compound; symmetry; system; functional; mean density of states in a window of roughly ±0.2 eV centred on EF [states/eV per atom]
WRuNi2; I-4m2; (100) surface, 7.4 Å film; HSE06; 0.623